VO2 [Fm-3m], at 6 GPa by MACE-MPA-0 (machine-learned potential) (remark: without LO-TO splitting) → highest optical phonon frequency at Γ 460 cm⁻¹; vs experiment: VO2 (low-temperature phase, P21/c) at ambient pressure: highest zone-centre phonon 710 cm⁻¹ (infrared-active, E perpendicular to a_m, infrared spectroscopy)
WSeTe, ultrathin sheet by PET-OMat-S (machine-learned potential) → lowest optical phonon frequency at Γ (imaginary shown as negative) 136.0 cm⁻¹
GeSSe [P3m1] by DFT (LDA) → volume per atom 20.0 A^3/atom
SmVO3 [Pm-3m] by DFT-PBEsol → near-Fermi-level density of states (DOS, window half-width ≈ 0.2 eV) 2.014 states/eV per atom, spin polarisation near the Fermi level 82.03 %, highest spin magnetic moment among all atomic sites 5.399 Bohr magnetons